Task: estimate the r2SCAN+rVV10 with HSE06 band edges result for MoTe<sub>2</sub>/GeH bilayer (remark: this method failed a lab check: barrier for holes).
Answer: valence band offset of the bottom layer with respect to the top layer -0.0303 eV

Task: estimate the r2SCAN+rVV10 with HSE06 band edges result for ZnPS<sub>3</sub>/HfS<sub>2</sub> bilayer (remark: this method failed a lab check: barrier for holes).
Answer: valence band offset of the bottom layer with respect to the top layer -0.121 eV

Task: estimate the r2SCAN+rVV10 with HSE06 band edges result for PtSeS on WSe2 (remark: this method failed a lab check: barrier for holes).
Answer: valence band offset of the bottom layer with respect to the top layer 1.36 eV

Task: estimate the r2SCAN+rVV10 with HSE06 band edges result for InOCl/PdSe<sub>2</sub> bilayer (remark: this method failed a lab check: barrier for holes).
Answer: valence band offset of the bottom layer with respect to the top layer 2.74 eV

Q: What does r2SCAN+rVV10 with HSE06 band edges give for GeH/InSe bilayer (remark: this method failed a lab check: barrier for holes)?
A: The valence band offset of the bottom layer with respect to the top layer is -1.35 eV.

Task: estimate the r2SCAN+rVV10 with HSE06 band edges result for SnSe<sub>2</sub>/WSeS bilayer (remark: this method failed a lab check: barrier for holes).
Answer: valence band offset of the bottom layer with respect to the top layer 0.597 eV

Q: What does r2SCAN+rVV10 with HSE06 band edges give for Mg(OH)<sub>2</sub>/WSi<sub>2</sub>N<sub>4</sub> bilayer (remark: this method failed a lab check: barrier for holes)?
A: The valence band offset of the bottom layer with respect to the top layer is -0.0749 eV.

Q: What does r2SCAN+rVV10 with HSE06 band edges give for HfSSe/InSe bilayer (remark: this method failed a lab check: barrier for holes)?
A: The valence band offset of the bottom layer with respect to the top layer is -0.279 eV.

Q: What does r2SCAN+rVV10 with HSE06 band edges give for BiOCl on antimonene (remark: this method failed a lab check: barrier for holes)?
A: The valence band offset of the bottom layer with respect to the top layer is 3.26 eV.

Task: estimate the r2SCAN+rVV10 with HSE06 band edges result for YOBr/MoO<sub>3</sub> bilayer (remark: this method failed a lab check: barrier for holes).
Answer: valence band offset of the bottom layer with respect to the top layer -1.65 eV

Q: What does r2SCAN+rVV10 with HSE06 band edges give for PbFI/GaSe bilayer (remark: this method failed a lab check: barrier for holes)?
A: The valence band offset of the bottom layer with respect to the top layer is 0.664 eV.

Q: What does r2SCAN+rVV10 with HSE06 band edges give for HfNI on In2Se3-tet (remark: this method failed a lab check: barrier for holes)?
A: The valence band offset of the bottom layer with respect to the top layer is -0.248 eV.